Simulation summary

At the HSE06 level, CoFe4(10-10) surface (P-3m1, no. 164) (6.3 Å slab) shows a mean density of states in a window of roughly ±0.2 eV centred on E_F of 0.402 states/eV per atom, a spin polarisation of the electronic states near the Fermi level of -44.86 % and a maximum local spin moment of 3.194 μ_B.